Computed values

| compound | symmetry | theory | surface energy per unit area [J/m2] |
|---|---|---|---|
| CaY3CuAu3Si4(10-10) surface | P-6m2 | DFT (r2SCAN) | 1.27 |